Computed values

At the HISS level, a sheet of SrThBr6 (Pmma) (1 layer) shows an electron affinity (EA) of 3.6 eV.
According to r2SCAN, ordered BeZn0.25Cd0.75S0.5Te1.5 (Fmm2, no. 42) has an E_f of -0.5 eV atom⁻¹.
According to PBEsol, a substitutional Br impurity at the S site (Br_{S}) (site 6 of 8) in Hf1 Pt1 S8 Sn2 (P3m1, no. 156) (1-in-24 replacement) (remark: doubtful: it includes the strain energy of another functional's geometry) has a ΔE_sub of 0.0 eV.
At the LDA level, the As4 Ca1 Cu8 (101) surface (I4/m, no. 87) (10.7 Å slab) shows a calculated E_gap of 0.0 eV.
At the MS0 level, a substitutional Mo impurity at the Cr site (Mo_{Cr}) in Cr1 K1 Li1 O4 (I-4, no. 82) (1-in-4 replacement) shows a calculated largest eigenvalue gap in the neighborhood of the Fermi level of 3.423 eV and a calculated energy gap between occupied and unoccupied states of 3.423 eV.
At the LDA level, the Ba1 Fe2 Si2 (101) surface (I4/mmm, no. 139) (15.2 Å slab) (remark: doubtful) shows a work function Φ of 3.5 eV.
According to rev-vdW-DF2, a 2D form of Al1 Ga1 Se3 has an electron affinity (EA) of 4.5 eV.
According to HSE06, a neutral La vacancy (V_{La}) (next to 1 Ge, 2 S and 3 Te) in ordered La3GeTe1.5S0.5 (P-1, no. 2) (periodic cell with 36 atoms) has a near-Fermi-level density of states (DOS, window half-width ≈ 0.4 eV) of 0.238 states/eV per atom.
At the r2SCAN level, a substitutional Cd impurity at the Sc site (Cd_{Sc}) in Sc1 Te1 (P63/mmc, no. 194) (1-in-16 replacement) shows a near-Fermi-level density of states (DOS, window half-width ≈ 0.4 eV) of 0.682 states/eV per atom.
According to PET-OMAD-S (machine-learned potential), Cl6 Ge1 Na2 Pb1 (R3, no. 146) has an incompressibility of 17 GPa.
According to HSE03, the Cd2 O1 Se1 (100) surface (Pnma, no. 62) (15.0 Å slab) has a VBM depth below vacuum of 5.2 eV.
According to HSE06, a 2D form of Mn2 Ni1 O8 (P-3, no. 147) (2-layer) has an electron affinity (EA) of 6.9 eV.
According to PET-OMat-S (machine-learned potential), Mo substituting for Al in Ti2AlC MAX phase (P63/mmc) (1 in 8) has a ΔE_sub of 1.8 eV.
According to HISS+SOC, the Ag2 Ge1 S4 Sr1 (001) surface (I222, no. 23) (7.6 Å slab) has a VBM depth below vacuum of 6.4 eV.
According to r2SCAN+D3(BJ), a neutral Sn-on-Si antisite (Sn_{Si}) in Rh9 Si2 Sn3 Y3 (P-62m, no. 189) (periodic cell with 34 atoms) has a near-Fermi-level density of states (DOS, window half-width ≈ 0.4 eV) of 0.271 states/eV per atom.
At the r2SCAN level, a neutral Pd vacancy (V_{Pd}) (site 4 of 4) in Mg1 Pd8 Pt2 (P-1, no. 2) (periodic cell with 33 atoms) shows a near-Fermi-level density of states (DOS, window half-width ≈ 0.4 eV) of 1.219 states/eV per atom.
At the SCAN+rVV10 level, the Hg1 S2 Se1 Zn2 (11-20) surface (P3m1, no. 156) (9.9 Å slab) shows a VBM depth below vacuum of 6.0 eV.
At the r2SCAN level, the Ga2 La1 Pd1 Si1 (010) surface (Imm2, no. 44) (12.6 Å slab) shows a surface energy γ of 1.2 J m-2.
At the WC level, the Mo1 Ti1 (010) surface (Pmmn, no. 59) (4.7 Å slab) (remark: doubtful: it includes the strain energy of another functional's geometry) shows a surface energy γ of 2.8 J m-2.
At the r2SCAN level, a neutral Hf-on-Co antisite (Hf_{Co}) (10-fold site) in Co1 Hf1 Sn1 (P-62c, no. 190) (periodic cell with 36 atoms) (remark: doubtful: this method may have relaxed the cell to another structure than the given one) shows a near-Fermi-level density of states (DOS, window half-width ≈ 0.4 eV) of 0.430 states/eV per atom.
At the vdW-DF3-opt2 level, Bi substituting for Pt in Li2PtH6 (Fm-3m) (1 in 8) shows a ΔE_sub of 6.9 eV.
At the HSE06 level, the In1 Ir1 Y2 (110) surface (P4/mmm, no. 123) (7.3 Å slab) (remark: doubtful: it includes the strain energy of another functional's geometry) shows a surface energy γ of 1.1 J m-2.
At the HISS+SOC level, the (010) surface of CdZn4S3Te2 (Imm2) (4.1 Å film) (remark: doubtful: it includes the strain energy of another functional's geometry) shows a surface energy γ of 0.3 J m-2.
At the PET-MAD-S 1.6 (machine-learned potential) level, the (010) surface of WMo2Si6 (Fmmm) (7.8 Å film) shows a surface energy γ of 2.1 J m-2.
At the sX-LDA level, the Mg2 Si1 (100) surface (P4/nmm, no. 129) (8.3 Å slab) shows a near-Fermi-level density of states (DOS, window half-width ≈ 0.2 eV) of 0.181 states/eV per atom.
According to r2SCAN+rVV10, the Co2 N2 Sr1 (100) surface (I4/mcm, no. 140) (6.0 Å slab) has a work function Φ of 3.1 eV.
At the HSEsol level, a substitutional Na impurity at the Ca site (Na_{Ca}) in Ca1 Hf3 N4 (P63/mmc, no. 194) (1-in-6 replacement) shows a near-Fermi-level density of states (DOS, window half-width ≈ 0.4 eV) of 0.186 states/eV per atom.
According to r2SCAN, a substitutional Ta impurity at the Cu site (Ta_{Cu}) in Cu2 La2 O5 (Pbam, no. 55) (1-in-8 replacement) (remark: doubtful: the average over energy may be far from the value at the Fermi level itself, and can even change the other way) has a near-Fermi-level density of states (DOS, window half-width ≈ 0.4 eV) of 0.192 states/eV per atom.
At the r2SCAN level, Mo1 O6 Ti1 V2 (R3, no. 146) (remark: doubtful) shows a maximum local spin moment of 1.965 μB.
At the r2SCAN+rVV10 level, the H6 Ni1 Sr1 (11-20) surface (R-3m, no. 166) (7.0 Å slab) shows an electron affinity (EA) of 3.5 eV.
At the r2SCAN level, the Bi2 U1 (100) surface (P4/nmm, no. 129) (4.4 Å slab) (remark: not the ground state; doubtful: the cell isn't fully relaxed) shows a surface energy γ of 0.6 J m-2.
At the r2SCANh level, Ba1 F6 V1 (R-3m, no. 166) shows a calculated largest eigenvalue gap in the neighborhood of the Fermi level of 2.481 eV, a calculated energy gap between occupied and unoccupied states of 2.246 eV and a maximum local spin moment of 0.842 μB.